crystal  space group  functional  product of resistivity and electron mean free path along the least favourable axis [×10⁻¹⁶ Ω m²]
orthorhombic Sc₃GeN  Cmcm  DFT (r2SCAN)  60.4